We ran LDA (VWN) on a sheet of MoS2 (two layers, parallel, S over S) and found that its calculated minimum direct band gap is 1.769 eV.
When SnGe3S4 (space group Pm) is calculated with DFT (PBEsol), the length of lattice vector a is 3.906 Å, the cell length b is 7.700 Å, the c-axis length is 5.511 Å, the theoretical density is 4.659 g cm⁻³, the mean nearest-neighbour (NN) spacing is 2.555 Å and the conventional unit cell angle β is 91.62 °.
When a sheet of Bi2SeTe2 (two layers, parallel, Te over Se) is calculated with r²SCAN+D3(BJ), the binding energy per unit area between the two layers is 0.182 J m⁻².
We ran revPBE on Si6GeCSn4 (space group Pc) (2 + 2 superlattice) and found that its mean atomic volume is 23 A^3/atom.
When SnPbCSi (space group Pmm2) (1/1 SL) is calculated with r2SCAN meta-GGA, the mean separation ⟨d⟩ between lead and its 4 closest neighbors is 2.512 Å.
We ran rigid-ion Morse (force field) on strontium cobalt oxide (SrCoO2) (space group P4/mmm) (remark: doubtful: it relaxed to a cell whose proportions differ from the given one's by over 8%) and found that its mean atomic volume is 14 A^3/atom.
When AlAg (space group Pbcm) (2 + 2 superlattice) is calculated with r2SCAN meta-GGA, the DOS near EF (about ±0.4 eV) is 0.239 states/eV per atom.
We ran DFT (PBE) on BaSrZrSnO6 (space group Pmmm) (1/1 SL) and found that its E_f is -2.7 eV per atom.
We ran PBE+D3(BJ) on α-tin(II) oxide and found that its E_f is -1.4 eV per atom. When it is measured, the formation enthalpy is -1.483 eV/atom (298 K).
We ran r2SCAN meta-GGA on intermetallic Co3Ir (space group P63/mmc) and found that its magnetization M is 1.6 μ_B/atom.
We ran optB88-vdW on ordered Hg0.5Mg0.25Zn0.25S (space group P3m1) (2/2 SL) (remark: doubtful: it includes the strain energy of another functional's geometry) and found that its E_f is -0.7 eV per atom.
When TaNbCN (space group P3m1) is calculated with DFT-LDA (remark: doubtful: it includes the strain energy of another functional's geometry), the E_f is -1.1 eV per atom.
We ran DFT (PBE) on GaBIn2P4 (space group P-4m2) (3/3 SL) and found that its E_f is -0.1 eV per atom.
We ran GFN1-xTB (tight binding) on InGaP2 (space group P-4m2) and found that its mean atomic volume is 24 A^3/atom.
We ran revPBE on HfSTe (space group P3m1) and found that its DOS near EF (about ±0.4 eV) is 0.215 states/eV per atom.
When a two-dimensional crystal of ScGe2SbS5 (bilayer, 0° twist, S atop Sc) is calculated with r²SCAN+SOC, the calculated band-gap energy is 0.0 eV.